Calculated properties

ωB97M-V/SMD//B3LYP-D4 gives the aqueous cleavage of the Si-O bond of Si(OH)2F-OSi(OH)3 (a cluster model of SiO2) by HF2⁻ (3 further explicit waters, etchant at 1 mol/L, associative path) (remark: this method missed its lab check; the change with temperature is unreliable) an effective activation Gibbs energy at 80 °C (maximum rise above the lowest preceding minimum, reactants included) of 44.6 kJ/mol and a log10 of the per-bond transition state theory rate in s⁻¹ at 80 °C in 1 M etchant of 6.3.

ωB97M-V/SMD//B3LYP-D4 predicts that the aqueous oxidation of the Si-Si bond of SiH(SiH3)2-SiH3 (a cluster model of silicon) by H2O2 with H3O⁺ (3 more explicit waters, c(etchant) = 1 mol/L, etchant preassembled, oxidation in one step) (remark: this method missed its lab check; the change with temperature is unreliable) has an effective activation Gibbs energy at 80 °C (maximum rise above the lowest preceding minimum, reactants included) of 152.5 kJ/mol and a log10 k (Eyring, per bond, k in s⁻¹, 80 °C, 1 M preassociated etchant) of -9.7.

ωB97M-V/SMD//B3LYP-D4 predicts that the aqueous oxidation of the Ge-Ge bond of GeH2(GeH3)-GeH3 (a cluster model of germanium) by H2O2 with H3O⁺ (3 more explicit waters, c(etchant) = 1 mol/L, etchant preassembled, oxidation in one step) (remark: this method missed its lab check; the change with temperature is unreliable; probably too high, as this functional overestimates saddles with a long O-O bond; ωB97M-V's barriers for Ge and SiGe are far above those from measured etch rates) has an effective activation Gibbs energy at 80 °C (maximum rise above the lowest preceding minimum, reactants included) of 157.3 kJ/mol and a log10 k (Eyring, per bond, k in s⁻¹, 80 °C, 1 M preassociated etchant) of -10.4.

ωB97M-V/SMD//B3LYP-D4 gives the wet-etch reaction in which aqueous NH2O⁻ breaks the Ge-Ge bond of germanium modeled as a GeH2(GeH3)-GeH3 cluster (adduct-free direct pathway, 1 M etchant, 3 added explicit waters) (remark: this method missed its lab check; the change with temperature is unreliable; ωB97M-V's barriers for Ge and SiGe are far above those from measured etch rates) an effective activation Gibbs energy at 80 °C (maximum rise above the lowest preceding minimum, reactants included) of 125.8 kJ/mol and a log10 of the per-bond transition state theory rate in s⁻¹ at 80 °C in 1 M etchant of -5.7.

ωB97M-V/SMD//B3LYP-D4 gives the aqueous cleavage of the Si-O bond of Si(OH)3-OB(OH)3⁻ (a cluster model of borosilicate glass) by HF2⁻ (3 further explicit waters, etchant at 1 mol/L, associative path) (remark: this method missed its lab check; the change with temperature is unreliable; continuum solvation is poor at so high a charge) an effective activation Gibbs energy at 80 °C (maximum rise above the lowest preceding minimum, reactants included) of 67.7 kJ/mol and a log10 of the per-bond transition state theory rate in s⁻¹ at 80 °C in 1 M etchant of 2.9.

ωB97M-V/SMD//B3LYP-D4 predicts that the aqueous oxidation of the Si-C bond of Si(OH)3-CH2SiH3 (a cluster model of SiC or SiCO) by H2O2 (3 extra explicit H2O, [etchant] = 1 M, multistep oxidation pathway) (remark: this method missed its lab check; the change with temperature is unreliable) has an effective activation Gibbs energy at 80 °C (maximum rise above the lowest preceding minimum, reactants included) of 175.5 kJ/mol and a log10 of the per-bond transition state theory rate in s⁻¹ at 80 °C in 1 M etchant of -13.1.

ωB97M-V/SMD//B3LYP-D4 gives the aqueous Si(OSiH3)3-OH + H3PO4 reaction (Si–O cleavage, SiO2 cluster model) (3 added explicit waters, c(etchant) = 1 mol/L, along the associative path) (remark: this method missed its lab check; the change with temperature is unreliable) an effective activation Gibbs energy at 80 °C (maximum rise above the lowest preceding minimum, reactants included) of 82.7 kJ/mol, a log10 of the per-bond transition state theory rate in s⁻¹ at 80 °C in 1 M etchant of 0.6, an effective activation Gibbs energy at 160 °C (maximum rise above the lowest preceding minimum, reactants included) of 102.0 kJ/mol and a log10 of the per-bond transition state theory rate in s⁻¹ at 160 °C in 1 M etchant of 0.6.

ωB97M-V/SMD//B3LYP-D4 predicts that hydrolytic Si–O cleavage facilitated by aqueous H2PO4⁻ in a Si(OH)2F-OSiH3 cluster representing SiO2 (3 added explicit waters, c(etchant) = 1 mol/L, along the associative path) (remark: this method missed its lab check; the change with temperature is unreliable) has an effective activation Gibbs energy at 80 °C (maximum rise above the lowest preceding minimum, reactants included) of 58.4 kJ/mol, a log10 of the per-bond transition state theory rate in s⁻¹ at 80 °C in 1 M etchant of 4.2, an effective activation Gibbs energy at 160 °C (maximum rise above the lowest preceding minimum, reactants included) of 74.9 kJ/mol and a log10 of the per-bond transition state theory rate in s⁻¹ at 160 °C in 1 M etchant of 3.9.

ωB97M-V/SMD//B3LYP-D4 predicts that the aqueous cleavage of the Al-O bond of AlF2(H2O)-OAl(OH)2(H2O) (a cluster model of Al2O3) by H3PO4 (3 further explicit waters, etchant at 1 mol/L, a path on which the metal first binds the new group) (remark: this method missed its lab check; the change with temperature is unreliable; the metal has fewer neighbors than in many solids, so may react far more easily than its film; the metal may hold too few waters; ωB97M-V's barriers on metals are below measured ones; forms with a further bridge, which can be much lower, were left out) has an effective activation Gibbs energy at 80 °C (maximum rise above the lowest preceding minimum, reactants included) of 35.8 kJ/mol, a log10 of the per-bond transition state theory rate in s⁻¹ at 80 °C in 1 M etchant of 7.6, an effective activation Gibbs energy at 160 °C (maximum rise above the lowest preceding minimum, reactants included) of 36.5 kJ/mol and a log10 of the per-bond transition state theory rate in s⁻¹ at 160 °C in 1 M etchant of 8.6.

ωB97M-V/SMD//B3LYP-D4 gives the aqueous oxidation of the Si-Si bond of Si(OH)3-SiH3 (a cluster model of silicon) by H2O2 (3 further explicit waters, etchant at 1 mol/L, multistep oxidation) (remark: this method missed its lab check; the change with temperature is unreliable) an effective activation Gibbs energy at 80 °C (maximum rise above the lowest preceding minimum, reactants included) of 115.8 kJ/mol and a log10 of the per-bond transition state theory rate in s⁻¹ at 80 °C in 1 M etchant of -4.3.

ωB97M-V/SMD//B3LYP-D4 predicts that the aqueous cleavage of the Si-O bond of SiF3-OSi(OH)3 (a cluster model of SiO2) by F⁻ with NH4⁺ (3 further explicit waters, etchant at 1 mol/L, its parts already together, associative path) (remark: this method missed its lab check; the change with temperature is unreliable) has an effective activation Gibbs energy at 80 °C (maximum rise above the lowest preceding minimum, reactants included) of 41.1 kJ/mol and a log10 k (Eyring, per bond, k in s⁻¹, 80 °C, 1 M preassociated etchant) of 6.8.

ωB97M-V/SMD//B3LYP-D4 predicts that OH⁻ attack on Si(SiH3)F2-H (a cluster representing silicon) with Si–H cleavage in water (3 added explicit waters, c(etchant) = 1 mol/L, along the associative path) (remark: this method missed its lab check; the change with temperature is unreliable) has an effective activation Gibbs energy at 80 °C (maximum rise above the lowest preceding minimum, reactants included) of 78.3 kJ/mol and a log10 of the per-bond transition state theory rate in s⁻¹ at 80 °C in 1 M etchant of 1.3.

ωB97M-V/SMD//B3LYP-D4 predicts that In–As oxidation by Br2(aq) in InAs modeled as the In(OH)2(H2O)-AsH2 cluster (3 extra explicit H2O, [etchant] = 1 M, multistep oxidation pathway) (remark: this method missed its lab check; the change with temperature is unreliable; another path, with a much lower barrier, may be taken instead; rough, as its top isn't a saddle; the metal has fewer neighbors than in many solids, so may react far more easily than its film; the metal may hold too few waters; ωB97M-V's barriers on metals are below measured ones) has an effective activation Gibbs energy at 80 °C (maximum rise above the lowest preceding minimum, reactants included) of 25.4 kJ/mol and a log10 of the per-bond transition state theory rate in s⁻¹ at 80 °C in 1 M etchant of 9.1.

ωB97M-V/SMD//B3LYP-D4 predicts that the reaction in water in which HF, acting with acetic acid, cleaves the Si–O bond of a Si(OSiH3)F2-OSiH3 cluster used to model SiO2 (associative route in 1 M pre-associated etchant with 3 extra explicit solvent waters) (remark: this method missed its lab check; the change with temperature is unreliable) has an effective activation Gibbs energy at 80 °C (maximum rise above the lowest preceding minimum, reactants included) of 48.2 kJ/mol and a log10 k (Eyring, per bond, k in s⁻¹, 80 °C, 1 M preassociated etchant) of 5.7.

ωB97M-V/SMD//B3LYP-D4 predicts that the aqueous cleavage of the Si-O bond of Si(OH)2-O in the ring Si(OH)2O(Si(OH)2O)2 (a cluster model of strained SiO2) by water (microsolvated by 3 additional waters, in pure water, associative channel) (remark: this method missed its lab check; the change with temperature is unreliable) has an effective activation Gibbs energy at 80 °C (maximum rise above the lowest preceding minimum, reactants included) of 92.5 kJ/mol, a log10 of the Eyring rate constant per bond (s⁻¹) in pure water at 80 °C of -0.8, an effective activation Gibbs energy at 160 °C (maximum rise above the lowest preceding minimum, reactants included) of 109.0 kJ/mol and a log10 of the Eyring rate constant per bond (s⁻¹) in pure water at 160 °C of -0.2.

ωB97M-V/SMD//B3LYP-D4 gives the aqueous-phase reaction of F⁻ with Si(SiH3)2(OH)-SiH3 (Si cluster model) that breaks the Si-Si bond (no further explicit waters, etchant at 1 mol/L, associative path) (remark: this method missed its lab check; the change with temperature is unreliable; with so few waters the separated reactants lie too high, so the etchant seems too reactive) an effective activation Gibbs energy at 80 °C (maximum rise above the lowest preceding minimum, reactants included) of 27.7 kJ/mol and a log10 of the per-bond transition state theory rate in s⁻¹ at 80 °C in 1 M etchant of 8.8.

ωB97M-V/SMD//B3LYP-D4 predicts that the aqueous cleavage of the Si-H bond of Si(OSiH3)(SiH3)2-H (a cluster model of silicon's native oxide) by HF (3 further explicit waters, etchant at 1 mol/L, associative path) (remark: this method missed its lab check; the change with temperature is unreliable) has an effective activation Gibbs energy at 80 °C (maximum rise above the lowest preceding minimum, reactants included) of 81.6 kJ/mol and a log10 of the per-bond transition state theory rate in s⁻¹ at 80 °C in 1 M etchant of 0.8.

ωB97M-V/SMD//B3LYP-D4 gives the aqueous cleavage of the Si-O bond of Si(CH2SiH3)(OH)2-OSiH3 (a cluster model of a low-k film or a silane's monolayer) by HF with H3O⁺ (associative route in 1 M pre-associated etchant with 3 extra explicit solvent waters) (remark: this method missed its lab check; the change with temperature is unreliable) an effective activation Gibbs energy at 80 °C (maximum rise above the lowest preceding minimum, reactants included) of 79.0 kJ/mol and a log10 k (Eyring, per bond, k in s⁻¹, 80 °C, 1 M preassociated etchant) of 1.2.

ωB97M-V/SMD//B3LYP-D4 gives acid hydrolysis of the Sn–O bond in the SnO2 cluster model Sn(OH)3-OSn(OH)3 by aqueous H3O⁺ (4 additional explicit water molecules, 1 M etchant, hydrolysis) (remark: this method missed its lab check; the change with temperature is unreliable; the metal has fewer neighbors than in many solids, so may react far more easily than its film; the metal may hold too few waters; ωB97M-V's barriers on metals are below measured ones; forms with a further bridge, which can be much lower, were left out) an effective activation Gibbs energy at 80 °C (maximum rise above the lowest preceding minimum, reactants included) of 41.8 kJ/mol, a log10 of the per-bond transition state theory rate in s⁻¹ at 80 °C in 1 M etchant of 6.7, an effective activation Gibbs energy at 160 °C (maximum rise above the lowest preceding minimum, reactants included) of 42.6 kJ/mol and a log10 of the per-bond transition state theory rate in s⁻¹ at 160 °C in 1 M etchant of 7.8.

ωB97M-V/SMD//B3LYP-D4 gives the aqueous cleavage of the Ge-O bond of Ge(OH)3-OGe(OH)3 (a cluster model of GeO2) by HCl (3 further explicit waters, etchant at 1 mol/L, its parts already together, associative path) (remark: this method missed its lab check; the change with temperature is unreliable) an effective activation Gibbs energy at 80 °C (maximum rise above the lowest preceding minimum, reactants included) of 32.0 kJ/mol and a log10 k (Eyring, per bond, k in s⁻¹, 80 °C, 1 M preassociated etchant) of 8.1.

ωB97M-V/SMD//B3LYP-D4 predicts that the Si(OH)-NH + HF2⁻ reaction (aq, Si–N cleavage, corner site of the Si4(NH)6 cage model of silicon nitride, other corners bearing H) (adduct-free direct pathway, 1 M etchant, 3 added explicit waters) (remark: this method missed its lab check; the change with temperature is unreliable; ωB97M-V's Si-N barriers are far below those from measured etch rates) has an effective activation Gibbs energy at 80 °C (maximum rise above the lowest preceding minimum, reactants included) of 48.4 kJ/mol and a log10 of the per-bond transition state theory rate in s⁻¹ at 80 °C in 1 M etchant of 5.7.

ωB97M-V/SMD//B3LYP-D4 gives the aqueous cleavage of the Si-C bond of Si(OH)3-CH2SiH3 (a cluster model of SiC or SiCO) by OH⁻ (2 further explicit waters, etchant at 1 mol/L, associative path) (remark: this method missed its lab check; the change with temperature is unreliable) an effective activation Gibbs energy at 80 °C (maximum rise above the lowest preceding minimum, reactants included) of 96.1 kJ/mol and a log10 of the per-bond transition state theory rate in s⁻¹ at 80 °C in 1 M etchant of -1.4.

ωB97M-V/SMD//B3LYP-D4 predicts that the aqueous cleavage of the Si-O bond of SiF3-OSi(OH)3 (a cluster model of SiO2) by NH3 (3 further explicit waters, etchant at 1 mol/L, associative path) (remark: this method missed its lab check; the change with temperature is unreliable) has an effective activation Gibbs energy at 80 °C (maximum rise above the lowest preceding minimum, reactants and off-path minima included) of 71.6 kJ/mol and a log10 of the per-bond transition state theory rate in s⁻¹ at 80 °C in 1 M etchant of 2.3.

ωB97M-V/SMD//B3LYP-D4 gives acid hydrolysis of the Ga–P bond in the GaP cluster model GaCl2(H2O)-PH2 by aqueous H3O⁺ (3 additional explicit water molecules, 1 M etchant, hydrolysis) (remark: this method missed its lab check; the change with temperature is unreliable; the metal has fewer neighbors than in many solids, so may react far more easily than its film; the metal may hold too few waters; ωB97M-V's barriers on metals are below measured ones) an effective activation Gibbs energy at 80 °C (maximum rise above the lowest preceding minimum, reactants included) of 74.3 kJ/mol, a log10 of the per-bond transition state theory rate in s⁻¹ at 80 °C in 1 M etchant of 1.9, an effective activation Gibbs energy at 160 °C (maximum rise above the lowest preceding minimum, reactants included) of 90.9 kJ/mol and a log10 of the per-bond transition state theory rate in s⁻¹ at 160 °C in 1 M etchant of 2.0.